Computed values

Calculations on AuAl$_{2}$ (purple plague) in Fm-3m, cubic (in the AuGa$_{2}$ lattice) with PBEsol yield a DOS near E$_{F}$ (about ±0.2 eV) of 0.307 states/eV per atom and a Fermi velocity averaged over the Fermi surface of 11.02 10⁵ m/s.
With r²SCAN, we obtain for cubic BaMoO$_{3}$ (pressure: 2 GPa) a DOS near E$_{F}$ (about ±0.2 eV) of 0.375 states/eV per atom.
Calculations on NbZrO$_{4}$ in P-4m2, tetragonal with WC yield a DOS near E$_{F}$ (about ±0.2 eV) of 0.626 states/eV per atom.
With PW91, we obtain for ordered Mg$_{0.25}$Hg$_{0.25}$Zn$_{0.5}$ in Fm-3m, cubic (in the MgAuZn$_{2}$ lattice) a DOS near E$_{F}$ (about ±0.2 eV) of 0.282 states/eV per atom and a Fermi velocity averaged over the Fermi surface of 12.02 10⁵ m/s.